At the r2SCAN+rVV10 level, a Ge dangling bond (backed by two Ge and one Si) near the interface of SiO2 on relaxed Si0.25Ge0.75(001) (0.5 Å into the Si0.25Ge0.75 from interface 2, total charge 0, reaction: Ge-H + H2O → Ge-OH + H2) (remark: one path at one site in one model; not checked against measurements) shows an initial-state energy relative to the isolated neutral passivated site and gas-phase H2O of -0.49 eV and an energy of the transition state with respect to a lone neutral passivated site and a free H2O molecule of 1.58 eV. At the r²SCAN level, Si_2O≡Si dangling bond near the Si(001)/Al2O3 interface (0.6 Å into the Si from interface 2, the lower (001) face of Si against Al2O3, total charge 0, reaction: Si-H + H2O → Si-OH + H2) (remark: one path at one site in one model; not checked against measurements) shows an initial-state energy relative to the isolated neutral passivated site and gas-phase H2O of -0.84 eV, an energy of the transition state with respect to a lone neutral passivated site and a free H2O molecule of 0.50 eV and an energy of the final state with respect to the neutral passivated site alone and a free H2O molecule of -0.95 eV. At the r2SCAN+rVV10 level, a near-interface Si dangling bond with three Si back-bonds at HfO2/Si(001) (0.6 Å into the Si from interface 1, the upper (001) face of Si against HfO2, total charge 0, reaction: Si-F + H2O → Si-OH + HF) (remark: one path at one site in one model; the bonds that change differ from those named; an end point may not be fully relaxed; not checked against measurements) shows an initial-state energy relative to the isolated neutral passivated site and gas-phase H2O of -0.47 eV and an energy of the transition state with respect to a lone neutral passivated site and a free H2O molecule of 0.46 eV. At the r2SCAN+rVV10 level, a Si dangling bond back-bonded to three C atoms near the SiO2/4H-SiC(11-20) interface (0.8 Å into the 4H-SiC from interface 1, total charge 0, reaction: Si-H + H2O → Si-OH + H2) (remark: one path at one site in one model; the reactants have a lower arrangement; not checked against measurements) shows an initial-state energy relative to the isolated neutral passivated site and gas-phase H2O of -0.45 eV. At the HISS level, a Si dangling bond (backed by two Si and one Ge, a centre of the Pb family) near the interface of Si0.5Ge0.5(001)/SiO2 interface with Si0.5Ge0.5 pseudomorphically strained to Si (0.9 Å into the Si0.5Ge0.5 from interface 1, total charge 0, reaction: Si-H + H2O → Si-OH + H2) (remark: one path at one site in one model; the reactants have a lower arrangement; not checked against measurements) shows an initial-state energy relative to the isolated neutral passivated site and gas-phase H2O of 0.16 eV. According to RPBE, a Si dangling bond (backed by three O) near the interface of SiO2 on Si(001) (model 2) (2.6 Å into the amorphous SiO2 from interface 1, total charge 0, reaction: Si-F + H2O → Si-OH + HF) (remark: one path at one site in one model; not checked against measurements) has an initial-state energy relative to the isolated neutral passivated site and gas-phase H2O of 0.08 eV, an energy of the transition state with respect to a lone neutral passivated site and a free H2O molecule of 1.99 eV and an energy of the final state with respect to the neutral passivated site alone and a free H2O molecule of 1.23 eV. At the RPBE level, an unsaturated bond on a Ga atom bonded to three N atoms, close to the interface of SiO2 on the polar faces of GaN (0.7 Å into the GaN from interface 1, the Ga face, (0001), of GaN against SiO2, total charge 0, reaction: Ga-Cl + H2O → Ga-OH + HCl) (remark: one path at one site in one model; not checked against measurements) shows an initial-state energy relative to the isolated neutral passivated site and gas-phase H2O of -0.35 eV, an energy of the transition state with respect to a lone neutral passivated site and a free H2O molecule of 1.62 eV and an energy of the final state with respect to the neutral passivated site alone and a free H2O molecule of 1.30 eV. At the HSE06 level, a Si dangling bond (backed by two O and one Si) near the interface of SiO2 on Si0.75Ge0.25(110) strained to Si (1.4 Å into the amorphous SiO2 from interface 1, total charge 0, reaction: Si-Cl + H2O → Si-OH + HCl) (remark: one path at one site in one model; not checked against measurements) shows an initial-state energy relative to the isolated neutral passivated site and gas-phase H2O of -0.06 eV and an energy of the final state with respect to the neutral passivated site alone and a free H2O molecule of -0.06 eV.